{"formula": "cubic intermetallic Ru₂FePb", "sg": "Fm3̄m, no. 225", "case": "(110) surface, 11.0 Å film", "xc": "DFT (PBEsol)", "⟨dNN⟩ [Å]": 2.590, "distance between the top and bottom atomic planes of the slab [Å]": 9.638, "smallest interatomic separation [Å]": 2.510}
{"formula": "ZnAs", "sg": "Pbca", "case": "(001) surface, 3.8 Å film", "xc": "PBE+D3", "remark": "doubtful: it includes the strain energy of another functional's geometry", "γ_surf [J m-2]": 0.72}
{"formula": "monoclinic ordered W₀.₅Mo₀.₅Si₂", "sg": "C2/m, no. 12", "case": "(100) surface, 3.9 Å film", "xc": "DFT (PBEsol)", "density of states within about 0.2 eV of the Fermi energy [states/eV per atom]": 1.179}
{"formula": "rhombohedral ordered Zr₀.₂Ti₀.₈N", "sg": "R3̄m, no. 166", "case": "neutral vacant zirconium site, 40-atom cell", "xc": "DFT (PBEsol)", "density of states within about 0.4 eV of the Fermi energy [states/eV per atom]": 0.369}
{"formula": "orthorhombic intermetallic Pt₃CuAl₈", "sg": "Cmmm, no. 65", "case": "gallium replacing aluminum (next to 4 Pt), 1 in 16", "xc": "PET-OMAD-S (machine-learned potential)", "substitution energy [eV]": 0.41}
{"formula": "TiO", "sg": "P-62m", "case": "(10-10) surface, 7.1 Å film", "xc": "DFT-LDA", "density of states within about 0.2 eV of the Fermi energy [states/eV per atom]": 0.725}
{"formula": "monoclinic HfO2", "sg": "P21/c", "case": "(001) surface, 5.2 Å film", "xc": "SevenNet-0 (machine-learned potential)", "γ_surf [J m-2]": 1.15}
{"formula": "rhombohedral ordered Mg₀.₅Cd₀.₅Te", "sg": "R3m, no. 160", "case": "(112̄0) surface, 4.6 Å film", "xc": "LAK", "remark": "doubtful: it includes the strain energy of another functional's geometry", "γ_surf [J m-2]": 0.29}